According to r2SCAN+rVV10, a T-phase (P4mm) BaTiO3 (001) layer between two grounded Pt (001) contacts (16 cation planes thick, ending in TiO2 below and BaO above, fcc Pt strained to fit the film, abrupt single-domain model, polarized toward the top interface, reached by spontaneous reversal from the opposite polarity, planes counted from the interface that the polarization points away from) (remark: not checked against measurements) has a DOS(EF) of cation plane 7 of 7.8e-06 per eV per cation, a DOS(EF) of cation plane 8 of 9.7e-08 per eV per cation, a DOS(EF) of cation plane 9 of 3.5e-06 per eV per cation, a DOS(EF) of cation plane 10 of 4.8e-08 per eV per cation, a DOS(EF) of cation plane 11 of 3.9e-05 per eV per cation and a DOS(EF) of cation plane 12 of 1.1e-06 per eV per cation.